{"formula": "clean W(110)", "case": "H2O adsorbed on a full inhibitor layer of (diethylamino)trimethylsilane (bound by SiMe3(NEt2) → SiC7H18N* + ½ H2; 2.0 per nm²), supercell area 1.48 nm², p_gas = 10 Pa", "xc": "transition-state theory on optB88-vdW//r2SCAN+rVV10", "remark": "r2SCAN+rVV10 missed its lab check on layers' densities and losses", "log10 θeq of the intact molecule at 250 °C, neglecting reactions": -9.3}
{"formula": "pristine (100) surface of TiN", "case": "dicarbonyl(methylcyclopentadienyl)(nitrosyl)molybdenum adsorbed on a full inhibitor layer of butanethiol (bound by BuSH → C4H9S* + ½ H2; 5.6 per nm²), supercell area 1.78 nm², p_gas = 10 Pa", "xc": "transition-state theory on r2SCAN+rVV10", "remark": "not checked against measurements; the reference layer relaxed to a lower form; with estimated vibrations", "log10 θeq of the intact molecule at 250 °C, neglecting reactions": -10.7}
{"formula": "bare CoSi2(111), ending in a Si-Co-Si trilayer", "case": "MoCl5 adsorbed, 1.10 nm² cell, gas at 10 Pa", "xc": "transition-state theory on r2SCAN+rVV10", "remark": "not checked against measurements; a lower, reacted state exists", "log10 θeq of the intact molecule at 250 °C, neglecting reactions": 0.0}
{"formula": "OH-terminated amorphous HfO2 (6.7 OH nm⁻²)", "case": "(cyclopentadienyl)trimethoxohafnium adsorbed on a full inhibitor layer of acetic acid (bound by AcOH + OH* → C2H3O2* + H2O; 6.7 per nm²), less one molecule per cell,, supercell area 1.19 nm², p_gas = 10 Pa", "xc": "transition-state theory on HSE06-D3(BJ)//r2SCAN+rVV10", "remark": "not checked against measurements; one patch of a glass that a learned potential made; with estimated vibrations", "log10 θeq of the intact molecule at 250 °C, neglecting reactions": -7.3}
{"formula": "AlN(0001), with NH2 on three in four of the top Al atoms and NH3 on the rest, carrying the product of Mo(C6H6)2 → Mo(C6H6)* + C6H6", "case": "H2 adsorbed, supercell area 1.00 nm², p_gas = 10 Pa", "xc": "transition-state theory on r2SCAN+rVV10", "remark": "not checked against measurements; the polar slab has an unscreened field; the precursor's own reaction is doubtful", "log10 θeq of the intact molecule at 250 °C, neglecting reactions": -6.4}
{"formula": "OH-terminated amorphous SiO2 (4.1 OH nm⁻²)", "case": "H2 adsorbed on a full inhibitor layer of dichlorodimethylsilane (bound by SiMe2Cl2 + H* → SiC2H6Cl* + HCl; 2.8 per nm²), supercell area 1.45 nm², p_gas = 10 Pa", "xc": "transition-state theory on optB88-vdW//r2SCAN+rVV10", "remark": "r2SCAN+rVV10 missed its lab check on layers' densities and losses; one patch of a glass that a learned potential made; the slab has a lower form", "log10 θeq of the intact molecule at 250 °C, neglecting reactions": -7.3}
{"formula": "hydroxylated m-ZrO2(-111) with 4.5 bridging OH/nm²", "case": "bis(acetylacetonato)dioxomolybdenum adsorbed, supercell area 1.33 nm², p_gas = 10 Pa", "xc": "transition-state theory on optB88-vdW//r2SCAN+rVV10", "remark": "not checked against measurements; includes a rearrangement of the surface", "log10 θeq of the intact molecule at 250 °C, neglecting reactions": 0.0}
{"formula": "bare Pt(111)", "case": "MoCl5 adsorbed on a full inhibitor layer of butylphosphonic acid (bound by BuPO3H2 → PC4H10O3* + ½ H2; 4.8 per nm²), less one molecule per cell,, 1.67 nm² cell, gas at 10 Pa", "xc": "transition-state theory on optB88-vdW//r2SCAN+rVV10", "remark": "not checked against measurements; the reference layer relaxed to a lower form; with estimated vibrations", "log10 θeq of the intact molecule at 400 °C, neglecting reactions": -1.7}